DFT results

When the reaction Ru(C6H6)(chd)* → Ru(C6H6)* + chd* on Ru(10-15) precovered with 5.9 CO per nm² (1.69 nm² cell, chd: 1,3-cyclohexadiene) is calculated with harmonic transition-state theory on rev-vdW-DF2 (remark: this method missed its lab check on clean surfaces' barriers; the barrier may be too high, as the path starts above the reactants' lowest state; any barrier to entering the layer is left out; DFT didn't follow the whole path; may be too fast, as any rise to the separated fragments isn't counted), the log10 of the reactive uptake coefficient at 300 °C, excluding site blocking by the layer is 0.0.